Simulation summary

* a-InGaZnO4 with a surface OH coverage of 6.9 per nm², reaction O-H* + Ru(EtCp)2 → O-Ru(EtCp)* + EtCpH (Ru(EtCp)2 = bis(ethylcyclopentadienyl)ruthenium) at a full inhibitor layer of (dimethylamino)trimethylsilane (bound by SiMe3(NMe2) + H* → SiC3H9* + C2H7N; 3.4 per nm²), A = 1.16 nm² per cell: r²SCAN+rVV10 (remark: not checked against measurements; from a constrained structure, not a true saddle; one patch of a glass that a learned potential made; the slab has a lower form) energy of the transition state with respect to the separated reactants 4.43 eV, ΔETS = ETS(with inhibitor) − ETS(without inhibitor), best site on each surface 3.81 eV